DFT results

Task: estimate the EAM (force field) result for Al₃Cu₄ (C2/m) ((001) plane strained biaxially by +2%).
Answer: strain energy per atom 4.578 meV per atom and average in-plane stress (σ_xx + σ_yy)/2 (tensile > 0) 2.743 GPa

Task: estimate the PBEsol result for ZnPb₂O₃ (Immm).
Answer: orientationally averaged effective hole mass (harmonic average) 0.260 m_e